When YPbPI₂ (P-6m2) is calculated with PBE+D3(BJ), the electron effective mass m* is 1.05 mₑ.

When gallium aluminum arsenide (Ga$_5$AlAs$_6$) (C222) is calculated with PBE, the electron effective mass m* is 0.03 mₑ.